Simulation summary

Calculations on In5NP3As [Imm2] (uniaxially strained by -2% along [100]) with DFT (r2SCAN) yield an energy difference ΔE with respect to the unstrained lattice of 2.961 meV/atom and an applied uniaxial stress (σ > 0 for tension) of -2.001 GPa.

Calculations on Hf2VIn [P4/mmm] with DFT (r2SCAN) yield a theoretical density of 11.03 g/cm^3, a mean nearest-neighbour (NN) spacing of 2.893 angstrom, a lattice parameter along the a axis of 3.390 angstrom, a lattice parameter c of 6.847 angstrom and a mean bond length between the V site and its 8 nearest neighbours of 2.837 angstrom.

Calculations on Sr3PbO4 [Amm2] (+1.5% biaxial strain in the (100) plane) with DFT (r2SCAN) yield a lattice parameter along the a axis of 5.097 angstrom, a unit-cell edge length b of 7.518 angstrom, a lattice parameter c of 7.424 angstrom, a theoretical density of 6.234 g/cm^3, a mean nearest-neighbour (NN) spacing of 2.451 angstrom and a minimum first-shell coordination distance d_min of Pb of 2.275 angstrom.

Calculations on Sr2PdIn3 [Cm] with DFT (PBEsol) yield an enthalpy of formation of -0.57 eV per atom.

With DFT (r2SCAN), we obtain for LaN (lanthanum mononitride) [P63/mmc] a theoretical density of 5.917 g/cm^3, a mean nearest-neighbour (NN) spacing of 2.479 angstrom, a lattice parameter along the a axis of 4.294 angstrom, a lattice parameter c of 5.374 angstrom and a mean bond length between the La site and its 5 nearest neighbours of 2.562 angstrom. Measurements on LaN (Fm-3m) find a density of 6.73 g/cm³.

Calculations on MgCdSTe [R3m] (+2% biaxial strain parallel to (0001)) with MS1 yield a volume per atom of 29.6 Å^3/atom.

With DFT (PBEsol), we obtain for MgZn4S4Se [R3m] (+3% biaxial strain in the (0001) plane) a lowest optical phonon frequency at Γ (imaginary shown as negative) of 42.33 1/cm, a direction-averaged optical dielectric constant of 5.939, a long-wavelength index of refraction (isotropic average) of 2.437 and a double refraction (ne − no) of -0.067.

Calculations on KSc2NbO6 [R3] with MACE-MPA-0 (machine-learned potential) yield a lowest optical phonon frequency at Γ (imaginary shown as negative) of 121.0 1/cm.

Calculations on Ba3AlO4F [I4/mcm] with DD-r²SCANH yield a calculated band gap of 6.87 eV.

With rev-vdW-DF2, we obtain for BaCaBiBr [R-3m] a calculated band gap of 1.75 eV.

Calculations on TaNb2V2 [Cmcm] with DFT (r2SCAN) yield a volume per atom of 16.2 Å^3/atom.

Calculations on CaZnGa2Al [I-4m2] (-1.5% biaxial strain in the (001) plane) with BEEF-vdW yield a volume per atom of 19.6 Å^3/atom.

Calculations on Ir3Se8 [R-3] with DFT (r2SCAN) yield a theoretical density of 9.195 g/cm^3, a mean nearest-neighbour (NN) spacing of 2.473 angstrom, a lattice parameter along the a axis of 8.529 angstrom, a lattice parameter c of 10.39 angstrom and an average distance from the Se site to its first coordination shell of 2.501 angstrom.

With DFT (PBEsol), we obtain for Nb3VAu2 [P1] a mean density of states in a window of roughly ±0.4 eV centred on EF of 0.946 states/eV per atom, a maximum zone-centre phonon frequency ω_max of the modelled cell of 239.1 1/cm and a mixing energy relative to V2Au and Nb2Au in the C2/m structure of 23.39 meV/atom.

Calculations on Mg2Zn2STe3 [Cm] with DFT (LDA) (remark: doubtful: it includes the strain energy of another functional's geometry) yield an enthalpy of formation of -0.70 eV per atom.

With GFN1-xTB (tight binding), we obtain for CuAu-ordered In0.5Ga0.5P [P-4m2] (uniaxially strained by -0.5% along [001]) a volume per atom of 24.0 Å^3/atom.

Calculations on L12 FePd3 [Pm-3m] (+1.5% biaxial strain parallel to (110)) with DFT (PBEsol) yield a net magnetic moment μ of 1.08 μB/atom. In experiments on unstrained FePd3 (Cu3Au type, Pm-3m), the saturation moment per atom is 1.09 μB (0 K, ordered state).

Calculations on GaSbSe4 [P-42c] with EV93 yield a direction-averaged optical dielectric constant of 5.757 and a long-wavelength index of refraction (isotropic average) of 2.399.

Calculations on Sr2TlInCl6 [R3] with vdW-DF-cx yield a volume per atom of 32.9 Å^3/atom.

Calculations on BiSb3P4Te4 [P1] with r²SCAN+D3(BJ) yield a theoretical density of 5.281 g/cm^3, a mean nearest-neighbour (NN) spacing of 2.443 angstrom, a lattice parameter along the a axis of 6.666 angstrom, a unit-cell edge length b of 7.742 angstrom, a lattice parameter c of 8.489 angstrom and an average distance from the Te site to its first coordination shell of 2.517 angstrom.

Calculations on MgGeP2 [I-42d] (+1.6% uniaxial strain along [001]) with DFT (LDA) yield an energy difference ΔE with respect to the unstrained lattice of 0.676 meV/atom and an applied uniaxial stress (σ > 0 for tension) of 0.664 GPa.

Calculations on ordered Cd0.25Mg0.75O [Cmmm] with DFT (PBEsol) yield a low-frequency dielectric constant of 14.1.

Calculations on IrNi7 [Fm-3m] with DFT (r2SCAN) (remark: without LO-TO splitting) yield a top zone-centre optical mode of 295 1/cm.

Calculations on Zn3InGaS6 [R3m] with DFT (r2SCAN) yield a volume per atom of 20.6 Å^3/atom.